formula	symmetry	system	method	surface energy γ [J/m^2]
CsK2Nb2O8Y	#156	(0001)-oriented surface	r2SCAN	0.3
PTi3	#62	(010)-oriented surface	PBEsol	2.3